Calculated properties

Mn⁴⁺ in Rb2SiF6 compressed to 6 GPa / embedded-cluster CASCI(3,5) on r2SCAN orbitals / ⁴T2 absorption 2.486 eV / Stokes shift of ⁴T2 0.385 eV / emission energy 1.820 eV
Mn⁴⁺ in K2SiF6 compressed to 7 GPa / VASP and PySCF (embedded CASSCF) / ⁴T2 absorption 2.751 eV / Stokes shift of ⁴T2 0.357 eV / emission energy 2.394 eV